compound & symmetry & system & method & result \\
\hline
GeSi3O8 & P3221 & (10-10) surface, ending in half a plane of Si over 2 O & r2SCAN & outward shift δz of outer Si atoms with respect to mid-slab -1.39 Å \\
SmRu2Ge2 & I4/mmm & (001) surface, ending in half a plane of Sm over Ge & r2SCAN & outward shift δz of outer Sm atoms with respect to mid-slab -0.52 Å \\
triclinic Er-Pt-Al compound Er$_{4}$Pt$_{9}$Al$_{24}$ & P$\bar{1}$, No. 2 & (010) facet, outermost layer Al, subsurface PtAl & r2SCAN & outward shift δz of outer Al atoms with respect to mid-slab -0.34 Å \\
Ho3Al2 & P42/mnm & (100) surface, ending in half a plane of Ho over 2 Al & r2SCAN & outward shift δz of outer Ho atoms with respect to mid-slab -0.28 Å \\